First-principles data

Q: What does r2SCAN give for the fcc Rh Σ9 (221)[11̄0] symmetrical tilt grain boundary containing Mn (occupying Rh lattice sites, 4.62 solutes per nm²)?
A: The d_min(Mn-Rh) is 2.66 Å, the minimum Mn-Mn internuclear distance is 2.69 Å, the Bader partial charge on the Mn solute is 0.85 e, the segregation-induced normal expansion of the grain boundary, relative to the undecorated boundary is 0.00 Å and the magnetic moment at the Mn solute site is 3.74 μB.